PtAl [P213], free-standing 1.22 nm thick (100) film, 10 atomic layers, both faces Al/Pt-terminated and cut 0.92 Å above the next Al/Pt layer, with 4.2 H atoms/nm² adsorbed in an ordered layer on the top face / r2SCAN / optimized spacing between layers 1 and 2, counted from the top surface: 0.811 Å / optimized spacing between layers 2 and 3, counted from the top surface: 1.594 Å / optimized spacing between layers 3 and 4, counted from the top surface: 0.889 Å